Computed values

At the HSE06 level, the antifluorite Mg2C (111) surface (18.8 Å thin film) shows a calculated smallest direct gap of 1.506 eV. According to HSE06, GeS2 in Fdd2, orthorhombic (remark: doubtful: it relaxed to a cell whose proportions differ from the given one's by over 8%) has a calculated smallest direct gap of 3.601 eV.